{"compound": "fcc Al", "method": "MACE-MPA-0 (machine-learned potential)", "Hill shear modulus [GPa]": 27.56, "aggregate Young's modulus Y (VRH) [GPa]": 74.34, "C11 [GPa]": 115.0, "C12 [GPa]": 65.06, "C44 [GPa]": 29.43, "νH": 0.348, "measured": "shear modulus = 26 GPa (bulk), Young's modulus = 70 GPa (bulk), C11 = 107 GPa (fcc, single crystal), C12 = 61.3 GPa (cubic, single crystal, 298 K), C44 = 28.21 GPa (single crystal, 300 K), Poisson's ratio = 0.334"}
{"compound": "monoclinic BaS₃Se", "space_group": "P2₁/m, #11", "method": "GLLB-SC", "theoretical minimum direct energy gap [eV]": 2.103}
{"compound": "cubic GeSb", "space_group": "Fm3̄m, #225", "system": "(001) surface, slab thickness = 8.6 Å", "method": "MS2", "theoretical energy band gap [eV]": 0.00}
{"compound": "monoclinic CuIn₂", "space_group": "C2/m, #12", "system": "(010) surface, slab thickness = 8.6 Å", "method": "PET-OMAD-S (machine-learned potential)", "specific surface energy [J/m2]": 0.56}
{"compound": "orthorhombic CoNi₄Si₁₀", "space_group": "Immm, #71", "system": "neutral nickel vacancy (V(Ni)) (site 1 of 2), 30-atom host supercell, chemical potentials taken from the elemental phases", "method": "LDA", "remark": "doubtful: it includes the strain energy of another functional's geometry", "defect formation enthalpy ΔHf [eV]": 2.82}
{"compound": "orthorhombic Al₂GaN₃", "space_group": "Imm2, #44", "system": "(010) surface, slab thickness = 9.4 Å", "method": "PBEsol", "ionization energy [eV]": 5.70}
{"compound": "cubic Ag₃Cl₄Cs", "space_group": "Pm3̄m, #221", "method": "MACE-MPA-0 (machine-learned potential)", "K0 [GPa]": 25}
{"compound": "trigonal MoSSe", "space_group": "P3̄m1, #164", "method": "PW91", "theoretical minimum direct energy gap [eV]": 1.604}
{"compound": "rhombohedral CSi", "space_group": "R3̄m, #166", "system": "(112̄0) surface, slab thickness = 4.6 Å", "method": "PBE", "mean NN distance [angstrom]": 1.649, "geometric slab thickness excluding atomic radii [angstrom]": 2.860, "separation of the closest pair of atoms [angstrom]": 1.397}
{"compound": "VTiO4", "space_group": "Cmmm", "system": "(100) surface, 6.5 Å film", "method": "PBE", "largest on-site spin moment [μ_B]": 0.974}
{"compound": "trigonal CGeSi₂", "space_group": "P3m1, #156", "system": "phosphorus on the germanium site (P(Ge)), doped with 11.1% phosphorus", "method": "PBE+rVV10L", "mean density of states in a window of roughly ±0.4 eV centred on EF [states/eV per atom]": 0.245}
{"compound": "orthorhombic ordered WGe₀.₇₅Si₁.₂₅", "space_group": "Amm2, #38", "method": "PBEsol", "lattice parameter a [angstrom]": 9.178, "b lattice parameter [angstrom]": 4.590, "lattice constant c [angstrom]": 7.965}
{"compound": "ordered Sn₀.₇₅Si₀.₂₅S₂", "system": "neutral sulfur vacancy (V(S)) (site 3 of 3) in a sheet, 24-site supercell", "method": "rev-vdW-DF2", "remark": "doubtful", "EA [eV]": 5.60}
{"compound": "orthorhombic Al₃CoTaTi", "space_group": "Amm2, #38", "method": "PBEsol", "mean atomic volume [Å3/atom]": 14.5}
{"compound": "orthorhombic Ni₂Pt", "space_group": "Immm, #71", "method": "PBE", "lattice parameter a [angstrom]": 2.669, "b lattice parameter [angstrom]": 3.619, "lattice constant c [angstrom]": 7.843, "calculated density [g/cm³]": 13.70, "mean NN distance [angstrom]": 2.578, "separation of the closest pair of atoms [angstrom]": 2.573}
{"compound": "In3P2As", "space_group": "Imm2", "system": "(010) surface, 12.6 Å film", "method": "HSE06@PBE", "ionization energy [eV]": 5.40}